Computed values

Crystal; Symmetry; System; Functional; Remark; Result
a-La2Hf2O7; -; reaction La-O + HF → La-F + H-O of one molecule with one La-O bond, at one 2.55 Å bond picked as typical, with the attacked La bonded to 8 O, and the leaving O to 1 Hf and 3 La at angles of 90°, 102° and 103° to the bond; PBE0-D3(BJ) on r2SCAN+rVV10 geometries; "the same calculation in r2SCAN+rVV10 missed its lab check on reaction energies; a learned potential made the glass; other bonds change too; the search is unsure in glasses with a metal; the molecule falls apart with no barrier; the attacked bond doesn't fully break"; energy of reaction from the separated gas molecule and glass, negative when energetically favored -0.30 eV
amorphous GaZnO_x (Ga/Zn = 1/2); -; "interstitial H (charge 0; as H on metal; nearest metals Zn at 1.6 Å, Zn at 1.7 Å, Ga at 2.6 Å, Zn at 2.7 Å and Zn at 2.9 Å)"; HSE06; "not checked against measurements; a learned potential made the glass; the structure isn't a minimum in HSE06"; negative-U indicator E(q) − [E(q+1) + E(q−1)]/2, positive if this form is never stable, counting only the hydride at -1 2.81 eV
adsorbate-free cubic-phase TaN(100) with structural distortion; -; "surface Ta atom (bonded to 5 N, and to N of the adsorbate; 0.5 Å below the adsorbate-free surface's top heavy atom; one of 2 alike) beside intact adsorbed Ta(NMe2)5, coverage 0.65 per nm²"; r2SCAN+rVV10; "the thin slab distorts; the surface is metastable, as it has a lower form; partly dissociated, with a bond stretched by over 18%"; "smallest bond length d(Ta–N) 2.22 angstrom; largest bonded Ta–N distance 2.36 angstrom; bond length between surface Ta and adsorbate N 2.33 angstrom"
c-BN; -; Pb atom occupying a B lattice site (Pb_B); DD-RSH-CAM; "a further charge may be stable; this method missed its lab check"; "maximum stable charge state, q_max 1 e; minimum stable charge state 0.00 e"
reactant adduct in the vapor-phase ligand-exchange step Sn(CH3)3Cl + Al(CH3)3 → Sn(CH3)4 + Al(CH3)2Cl; -; singlet; r2SCAN-D4//ωB97X-D3(BJ); not checked against measurements; 298 K enthalpy referenced to the isolated reactants -48.8 kJ/mol
a shorted capacitor of polar (Pca21) HfO2 (001) between Hf-ended HfN(111) electrodes; -; 8 cation planes thick, rock-salt HfN strained to fit the film, abrupt single-domain model, polarization counted from cubic fluorite; LDA on r2SCAN+rVV10 geometries; "not checked against measurements; the electrode is strained by up to 5.8%"; internal electric field along the film normal (positive along the polarization) 4.1 MV/cm
θ-Al2O3; C2/m; pair made of a Hf atom occupying an Al lattice site and a Ga atom occupying an Al lattice site (Hf_Al–Ga_Al), charge 0, spin 1/2, on the Al site with 4 O at a mean 1.77 Å and the Al site with 6 O at a mean 1.93 Å, about C1 symmetry, nucleus: Ga with 4 O at 1.86 to 1.87 Å, part of the defect, 2.93 Å from the atom with the most spin; r2SCAN on HSE06 geometries; "this charge is never the stable one; the isotropic part lacks core polarization; in a test radical the isotropic part was over 25% off the all-electron value"; "isotropic hf interaction constant a of ⁶⁹Ga 659 MHz; dipolar hyperfine coupling T(⁶⁹Ga) (A∥ = A_iso + 2T) 28.9 MHz"
diffusion of the pair of substitutional Ni and a vacancy on Ru sites along the Σ3 (111)[1-10] symmetric tilt grain boundary in CsCl-type RuAl; -; -; RPBE; not checked against measurements; point-defect segregation energy from bulk RuAl (negative if exothermic) -0.76 eV
the intermediate in the aqueous cleavage of the Si-Si bond of SiH3-SiH3 (a cluster model of silicon) by F⁻; -; "no further explicit waters, etchant at 1 mol/L, associative path; at this point: adduct"; B3LYP-D4/C-PCM; -; "interatomic distance r(Si-Si) for the bond to the departing group 2.486 angstrom; new Si–F bond length 1.800 angstrom; angle θ between the newly formed bond and the bond to the leaving group (LG) 180 degrees"
one Pt ad-atom on Pt(111), θ_N = 1/4; -; -; RPBE; "the same calculation in r2SCAN+rVV10 missed its lab check on metal adatoms; the added element's arrangement is assumed"; atomic adsorption energy with respect to the isolated atom (negative means binding) -3.145 eV
gas-phase oxidative addition of HI to Rh(Me-amd)(CO)2 to give RhH(Me-amd)I(CO)2; -; Me-amd: N,N'-dimethylacetamidinate; transition-state theory with Eckart tunneling on ωB97M-V//ωB97X-D3(BJ); "this method missed its lab check on rates; may be far slower at low pressure"; "common logarithm of the limiting high-pressure reaction probability per collision at 100 °C -7.0; common logarithm of the limiting high-pressure reaction probability per collision at 200 °C -6.5; common logarithm of the limiting high-pressure reaction probability per collision at 300 °C -6.1; common logarithm of the limiting high-pressure reaction probability per collision at 400 °C -5.9"
strontium fluoride (SrF2); Fm-3m; cleavage fracture on (110) planes, fluorite-type structure, with a stepped cut in a cell of 4.09 × 11.58 Å; r2SCAN+rVV10 on r2SCAN geometries; not checked against measurements; ideal work of separation to form two relaxed surfaces in the most favorable configuration found with r2SCAN 1.394 J/m²
AlN:Sn (P6_3mc, N_Sn = 6.7×10²⁰ cm⁻³, substitutional on 1.39% of the Al sublattice); -; periodic array of neutral dopants, at the undoped r2SCAN lattice, no spin-orbit coupling; LAK on r2SCAN geometries; "not checked against measurements; one dopant per cell can't show mixed charge states"; free carriers per dopant in the host bands 0.00
Ir; Fm-3m; (111) cleavage with Ge replacing Ir atoms at the fracture plane, 3.91 Ge per nm² or 1 per 4 primitive cells of the plane, neutral cell, cut between atomic planes 2.22 Å apart; r2SCAN; this method missed its lab check; "change in relaxed cleavage energy per germanium atom (energy of segregation from the crystal to the cleaved surface, negative means embrittlement) -1.11 eV; relaxed (W_sep − W_sep,pure)/W_sep,pure -13.8 %"
Mo(110) (clean); -; "band of the skeletal bend at C bonded to three C and Ru (mixed with the rock of CH3 bonded to C; the highest in wavenumber of 3 such; one mode per cell) at the reacting site after the step Ru(dmbd)(CO)3 → Ru(dmbd)(CO)2* + CO* (dmbd = 2,3-dimethylbutadiene), 1.1 nm² cell"; r2SCAN+rVV10; "not checked against measurements; the product may have lower forms"; integrated IR absorption intensity per cell, polarised along the surface normal 0.1 km/mol
gallium nitride (GaN); -; pair made of a Sn atom occupying a Ga lattice site and a Ca atom occupying a Ga lattice site (Sn_Ga–Ca_Ga), charge +1, spin 1/2, about C1 symmetry, nucleus: Ca with 5 N at 2.19 to 2.96 Å, part of the defect, 2.24 Å from the atom with the most spin; r2SCAN on HSE06 geometries; the isotropic part lacks core polarization; "isotropic hyperfine coupling constant a_iso of ⁴³Ca -4.47 MHz; anisotropic ⁴³Ca hyperfine constant b (A∥ = a + 2b) -6.84 MHz"